First-principles data

| Crystal | Symmetry | Method | Result |
|---|---|---|---|
| ZnBa$_{2}$F$_{6}$ | I4/mmm | r2SCAN | shear modulus G 30 GPa; Young's modulus (Y) 79 GPa |
| Ni5IrGa2 | Pbam | r2SCAN | largest local moment 0.48 Bohr magnetons; J$_{s}$ 0.29 T; modulus of the electron spin polarization P(E$_{F}$) 38 %; energy of the lowest non-ferromagnetic order relative to the ferromagnetic state 17 meV per magnetic atom |